Simulation summary

Bi$_2$InSbS$_2$Te$_4$ [Pm]; PBE+D3(BJ) (remark: doubtful); electron band mass: 0.13 m0
GaIn$_2$AsSb$_2$ [P3m1], neutral V$_{\mathrm{In}}$ center (next to 3 As and 1 Sb), 24 atoms/cell; PBE; average displacement of first-nearest-neighbor atoms away from the defect site: -0.273 angstrom; maximum atomic displacement in the host lattice: 0.300 angstrom